First-principles data

According to rev-vdW-DF2, atomic H adsorbed on Al-terminated θ-CuAl2(001) precovered with 3.8 (Cp) per nm² (lateral cell area: 1.83 nm²) (remark: this method missed its lab check on clean surfaces; the surface itself rearranges; the search may have missed a lower arrangement of the layer) has a formation energy E_f with respect to gaseous H2 of -0.23 eV.